Cu3NbO4 (space group I-42m) / r²SCAN+SOC (remark: The undoped crystal's own electrons and holes change the coefficient by 10 μV/K or more up to 10²¹ per cm³ at 300 K, up to 10²¹ at 600 K and up to 10²¹ at 900 K, and the second set's often at heavier doping and lower temperature too. Those values, of which some even have their sign reversed, hang on the overlap, and on giving electrons and holes the same relaxation time. r2SCAN can close a real gap. HSE06 gives these bands a gap of 1.35 eV) / σ/τ at zero doping and T = 300 K: 3.1 ×10¹⁸ per Ω m s / σ/τ at zero doping and T = 600 K: 7.5 ×10¹⁸ per Ω m s / σ/τ at zero doping and T = 900 K: 13 ×10¹⁸ per Ω m s
Ag2Cr3TaS8 (space group R-3m) / r2SCAN (remark: has imaginary modes; may be too low, without LO-TO splitting) / largest phonon frequency in the Brillouin zone: 401 cm-1
SrSe3 (space group P-421m) / r²SCAN+rVV10 and r²SCAN / frequency of the strongest IR mode: 87 cm-1 / integrated molar absorption coefficient of the strongest IR band: 159 km/mol / ΣI_IR: 567 km/mol / highest polar LO phonon frequency: 252 cm-1
SrSnO3 (space group R-3c), electrons / HSE06+SOC / 600 K Seebeck coefficient when doped to 1e+18 carriers per cubic centimeter: -438 μV K⁻¹ / 600 K Seebeck coefficient when doped to 1e+19 carriers per cubic centimeter: -245 μV K⁻¹ / 600 K Seebeck coefficient when doped to 1e+20 carriers per cubic centimeter: -88 μV K⁻¹
Rb2SeCl6 (space group Fm-3m), electrons / r²SCAN+SOC / 600 K Seebeck coefficient when doped to 1e+18 carriers per cubic centimeter: -628 μV K⁻¹ / 600 K Seebeck coefficient when doped to 1e+19 carriers per cubic centimeter: -430 μV K⁻¹ / 600 K Seebeck coefficient when doped to 1e+20 carriers per cubic centimeter: -238 μV K⁻¹ / 600 K Seebeck coefficient when doped to 1e+21 carriers per cubic centimeter: -78 μV K⁻¹
BaSe3 (space group P-421m) / HSE06 / high-frequency dielectric constant ε∞: 6.82 / refractive index (RI): 2.61 / birefringence: 0.078 / normal-incidence reflectivity from ε∞: 0.199 / αe: 17.7 Å³ per formula unit
La2O2(SeO4) (space group C2/c), temperature: 300 K / r2SCAN / phononic part of the thermal conductivity: 3.7 W m-1 K-1 / κ_lat without phonon-isotope scattering: 3.7 W m-1 K-1 / lattice thermal conductivity at a crystallite size of 100 nm: 2.9 W m-1 K-1 / lattice thermal diffusivity: 1.7 mm²/s / CV/V: 2.25 MJ/(m³ K) / heat-capacity-weighted anharmonic linewidth-to-frequency ratio in percent: 2.1
elpasolite Cs2NaYF6, temperature: 300 K / r2SCAN / cubic anharmonicity of the forces at classical thermal amplitudes as a percentage of the harmonic term: 25 / Γ_4ph as a percentage of Γ_total for heat-carrying phonons: 17 / coherence contribution to lattice thermal conductivity in percent: 21